First-principles data

[r²SCAN on a learned potential's paths] monoclinic La2MoO6 [P21/c], La vacancy diffusion, ion charge: 3, path: the easiest that leads in all three directions: 3D migration barrier = 1.70 eV